We ran DFT (r2SCAN) on Ba3Pt4Zn4 [I-43m] and found that its plasma frequency is 3.98 eV, its rms Fermi velocity is 6.99 ×10⁵ m/s and its resistivity times mean free path is 22.1 ×10⁻¹⁶ Ω m².